Simulation summary

Mg2TiSnO6 (space group R3) was studied in r2SCAN meta-GGA, where its volume equals 11 Å3/atom.